Computed values

1. silicon monovacancy near the interface of Si2N2O with the (001) face of silicon, 3.5 Å into the Si from interface 2, at a site bonded to 4 Si: HSE06 (remark: one site in one model; its rebonding leaves an atom further out short of a bond; this method missed its lab check) isotropic Si-29 hyperfine coupling constant of the atom with the largest spin density, charge state +1 -210.1 MHz